DFT results

[r2SCAN] Al3HfRu4 [Pmmm, #47]: interband ε2 at 0.5 eV = 41, interband ε2 at 0.75 eV = 32, interband ε2 at 1 eV = 20, interband ε2 at 1.25 eV = 15, interband ε2 at 1.5 eV = 11, interband ε2 at 2 eV = 8.1
[r2SCAN] Ga4Ge2LaRh [P4/mmm, #123]: interband ε2 at 0.5 eV = 88, interband ε2 at 0.75 eV = 58, interband ε2 at 1 eV = 42, interband ε2 at 1.25 eV = 33, interband ε2 at 1.5 eV = 23, interband ε2 at 2 eV = 25
[r2SCAN] Ca3ZnIn [Cmcm]: interband ε2 at 3 eV = 5.7, interband ε2 at 5 eV = 3.9
[r2SCAN] As2BaPt2 [C2/m, #12]: interband ε2 at 3 eV = 13, interband ε2 at 5 eV = 6.5
[r2SCAN] As2Pd4SnSr [P4/mmm, #123]: interband ε2 at 0.5 eV = 38, interband ε2 at 0.75 eV = 25, interband ε2 at 1 eV = 34, interband ε2 at 1.25 eV = 30, interband ε2 at 1.5 eV = 17, interband ε2 at 2 eV = 13
[r2SCAN+rVV10] AgBi2Se4Sn [P2/m, #10]: interband ε2 at 3 eV = 21, interband ε2 at 5 eV = 3.4
[r2SCAN] Ag5Zn [R-3c]: interband ε2 at 3 eV = 1.9, interband ε2 at 5 eV = 3.8
[r2SCAN] AuNiRhSc [Pmmm, #47]: interband ε2 at 3 eV = 21, interband ε2 at 5 eV = 6.6
[r2SCAN] Ni2RhTe4 [Imma, #74]: interband ε2 at 0.5 eV = 35, interband ε2 at 0.75 eV = 49, interband ε2 at 1 eV = 33, interband ε2 at 1.25 eV = 27, interband ε2 at 1.5 eV = 20, interband ε2 at 2 eV = 17
[r2SCAN] InMg2Pd [P63/mmc, #194]: interband ε2 at 3 eV = 13, interband ε2 at 5 eV = 3.7
[r2SCAN+rVV10] CuOSSn [P4/nmm, #129]: interband ε2 at 3 eV = 2.2, interband ε2 at 5 eV = 4.3
[r2SCAN] tetragonal elemental tantalum [P-421m, #113]: interband ε2 at 0.5 eV = 110, interband ε2 at 0.75 eV = 95, interband ε2 at 1 eV = 59, interband ε2 at 1.25 eV = 44, interband ε2 at 1.5 eV = 35, interband ε2 at 2 eV = 29